Computed values

CCSD(T)//ωB97X-D3(BJ) run on dissociative attachment process e + MoHCl → H + MoCl⁻ in the gas phase (remark: not checked against measurements; a ground state's spin is unsure) finished: thermodynamic threshold (T = 0 K) = 1.22 eV
PBE0-D3(BJ)//ωB97X-D3(BJ) run on gas-phase dissociative electron attachment e⁻ + SiH3(tBu) → SiH3 + tBu⁻ (remark: not checked against measurements) finished: thermodynamic threshold (T = 0 K) = 3.37 eV
r²SCAN-D4//ωB97X-D3(BJ) run on gas-phase dissociative ionization e⁻ + C6HF5 → C6HF4 (SMILES Fc1[c]cc(F)c(F)c1F) + F⁺ + 2 e⁻, parent molecule: pentafluorobenzene finished: thermodynamic threshold (T = 0 K) = 22.69 eV
CCSD(T)//ωB97X-D3(BJ) run on the gas-phase ion-pair formation e⁻ + BCl(OiPr) → BCl⁻ + OiPr⁺ (rearranged) + e⁻ (remark: not checked against measurements) finished: thermodynamic threshold (T = 0 K) = 9.92 eV
CCSD(T)//ωB97X-D3(BJ) run on the gas-phase dissociative electron attachment e⁻ + Al(CF3)Cl2 → AlCl2⁻ + CF3 (remark: not checked against measurements) finished: thermodynamic threshold (T = 0 K) = 0.96 eV
ωB97M-V//ωB97X-D3(BJ) run on gas-phase ion-pair formation e⁻ + InMe(OAc) → InMe⁺ + OAc⁻ + e⁻ (remark: not checked against measurements) finished: thermodynamic threshold (T = 0 K) = 7.13 eV
r²SCAN-D4//ωB97X-D3(BJ) run on dissociative ionization of gas-phase SiH(NH2)2 by electron impact to give Si(NH2)2⁺ + H + 2e⁻ (remark: not checked against measurements) finished: thermodynamic threshold (T = 0 K) = 9.87 eV
CCSD(T)//ωB97X-D3(BJ) run on gas-phase dissociative electron attachment e⁻ + B(OMe)3 → B(OMe)2⁻ + OCH3 (remark: not checked against measurements) finished: thermodynamic threshold (T = 0 K) = 5.31 eV
B2GP-PLYP-D3(BJ)//ωB97X-D3(BJ) run on gas-phase reaction e + MnCl(CO)2 → CO⁺ + MnCl(CO) + 2e (remark: not checked against measurements; spin-contaminated) finished: thermodynamic threshold (T = 0 K) = 14.71 eV
ωB97M-V//ωB97X-D3(BJ) run on gas-phase DEA reaction TaCl3Br + e⁻ → TaCl3 + Br⁻ (remark: not checked against measurements; a ground state's spin is unsure; spin-contaminated) finished: thermodynamic threshold (T = 0 K) = 0.29 eV
CCSD(T)//ωB97X-D3(BJ) run on gas-phase ion-pair formation e⁻ + MnCp → Mn⁺ + Cp⁻ + e⁻ (remark: not checked against measurements) finished: thermodynamic threshold (T = 0 K) = 8.12 eV
r²SCAN-D4//ωB97X-D3(BJ) run on gas-phase ion-pair formation e⁻ + GaMeCl2 → GaMeCl⁺ + Cl⁻ + e⁻ (remark: not checked against measurements) finished: thermodynamic threshold (T = 0 K) = 7.86 eV
B2GP-PLYP-D3(BJ)//ωB97X-D3(BJ) run on electron-induced dipolar dissociation of gaseous CrF5 into F⁻ and CrF4⁺ (remark: not checked against measurements) finished: thermodynamic threshold (T = 0 K) = 9.76 eV
ωB97M-V//ωB97X-D3(BJ) run on the gas-phase dissociative electron attachment e⁻ + SbClBr2 → SbBr2 + Cl⁻ (remark: not checked against measurements) finished: thermodynamic threshold (T = 0 K) = -0.32 eV
B2GP-PLYP-D3(BJ)//ωB97X-D3(BJ) run on ionizing collision of an electron with a free AlClI molecule producing AlCl + I⁺ + 2e (remark: not checked against measurements) finished: thermodynamic threshold (T = 0 K) = 11.88 eV
r²SCAN-D4//ωB97X-D3(BJ) run on gas-phase dissociative ionization e⁻ + GeCl(OMe) → Ge(OMe)⁺ + Cl + 2 e⁻ (remark: not checked against measurements) finished: thermodynamic threshold (T = 0 K) = 10.90 eV